{"compound": "hexagonal La2O3", "system": "Zn dopant on a La site, charge +2, spin 3/2, about C3v symmetry, nucleus: La with 7 O at 2.35 to 2.80 Å, 2.77 Å from the atom with the most spin, mean of 6 alike", "method": "DD-PBE0 on HSE06 geometries", "remark": "a lower, rearranged state exists; the ground state is unsure; the isotropic part lacks core polarization", "¹³⁹La isotropic hyperfine coupling constant [MHz]": -4.74, "¹³⁹La dipolar hyperfine term A_dip (A∥ = A_iso + 2A_dip) [MHz]": -0.44}